Computed values

r2SCAN-D4//ωB97X-D3(BJ) gives the gas-phase dissociation CoF(iPr-amd) → CoF + iPr-amd (iPr-amd: N,N'-diisopropylacetamidinato) (remark: not checked against measurements; a ground state's spin is unsure) a bond dissociation energy at 0 K of 4.01 eV.

CCSD(T)//ωB97X-D3(BJ) gives the vapor-phase elimination of atomic H from CHF2CF2CHF2 to give CHF2CF2CF2 (parent molecule: 1,1,2,2,3,3-hexafluoropropane) (remark: not checked against measurements) a bond dissociation energy at 0 K of 4.39 eV.